Simulation summary

Formula, Case, Functional, Hirshfeld charge on the Y atom [e], Hirshfeld charge on the hydroxo ligand [e], Hirshfeld charge on each isopropoxo ligand [e]
gaseous Y(OH)(OiPr)2, name: hydroxodiisopropoxoyttrium, ωB97X-D3(BJ), 0.96, -0.33, -0.31